Simulation summary

| Crystal | Symmetry | Case | Functional | Remark | Result |
|---|---|---|---|---|---|
| ZnMn2Te4 | Fd-3m | (100) surface, ending in Zn over 2 Te and, on the other side, ending in 2 Te over 2 Mn | r²SCAN+rVV10 | - | average surface energy 0.49 J m-2; mean tensile surface stress averaged over in-plane directions 1.1 N/m |
| ordered BeTe0.75Se0.25 | P-4m2 | point defect Be_{i} | r²SCAN with HSE06 band edges | further charges may be stable | ZPL (h⁺ capture at q = +1) 1.36 eV; structural relaxation energy after a defect of charge +1 captures a hole 0.36 eV; photoluminescence peak energy for radiative recombination of a valence-band hole with the defect in charge state +1 1.00 eV; luminescence band width at 300 K for capture of a hole by the defect with charge +1 0.34 eV |